First-principles data

r²SCAN+rVV10 with HSE06 band edges gives the P4₃2₁2 zinc diphosphide (001)/R3̄m magnesium cyanamide (011̄2) heterointerface a valence band lineup (ZnP₂ measured from MgCN₂) of 1.71 eV and a conduction band lineup (ZnP₂ measured from MgCN₂) of -1.19 eV.

r²SCAN+rVV10 predicts that rhodium(111)/lithium aluminate (100) (γ-LiAlO2 structure) (remark: this method failed a lab check: a work of adhesion's change between two substrates) has a contact angle (CA) of 136 deg.

r²SCAN+rVV10 with HSE06 band edges gives the P3̄m1 discandium carbide (0001)/R3m indium monoselenide (0001) contact (remark: this method failed a lab check: a barrier's change between two metals on one substrate) a Φ_Bn of 0.613 eV and a Φ_Bp of 0.511 eV.

r²SCAN+rVV10 with HSE06 band edges gives the F4̄3m indium arsenide (110)/Pm3̄m barium zirconate (110) heterointerface a valence band lineup (InAs measured from BaZrO₃) of 3.17 eV and a conduction band lineup (InAs measured from BaZrO₃) of -1.21 eV.

r²SCAN+rVV10 predicts that the P2₁3 PdGa(100)/P4₂/mcm silver hexafluorotantalate (001) interface (remark: this method failed a lab check: work of separation) has a work of separation of 0.901 J/m2.

r²SCAN+rVV10 with HSE06 band edges gives the P6₃/mmc praseodymium(0001)/I4/mmm barium peroxide (001) contact (remark: this method failed a lab check: a barrier's change between two metals on one substrate; 4f levels left out) a Φ_Bn of 0.0679 eV and a Φ_Bp of 3.79 eV.

r²SCAN+rVV10 gives the R3m germanium telluride (112̄0)/Fm3̄m cesium zirconium chloride (110) interface a work of separation of 0.136 J/m2, a shortest nearest-neighbour distance across the interface of 3.16 Å and an interface dipole potential of 0.161 eV.

r²SCAN+rVV10 predicts that the F4̄3m gallium antimonide (110)/Pnma germanium monosulfide (001) interface, lattice match 2 has a work of separation of 0.371 J/m2, a shortest nearest-neighbour distance across the interface of 2.49 Å and an interface dipole potential of -0.257 eV.

r²SCAN+rVV10 predicts that Cmcm Gd3NbO7(010) on P-1 HfZrO4(001) [baddeleyite (001)] has a work of separation of 1.88 J/m2, a shortest nearest-neighbour distance across the interface of 2.07 Å and an interface dipole potential of -0.0136 eV.

r²SCAN+rVV10 gives the Pm3̄m HoMg(110)/F4̄3m SiGe(110) interface (remark: this method failed a lab check: work of separation) a work of separation of 2.89 J/m2.

r²SCAN+rVV10 predicts that the P6₃/mmc ruthenium(101̄1)/R3̄c gallium oxide (011̄2) interface has a shortest nearest-neighbour distance across the interface of 2.05 Å and an interface dipole potential of -0.0404 eV.

r²SCAN+rVV10 predicts that the Fm3̄m aluminum(111)/P3̄1m lead metaantimonate (101̄1) interface has a shortest nearest-neighbour distance across the interface of 1.81 Å and an interface dipole potential of -0.440 eV.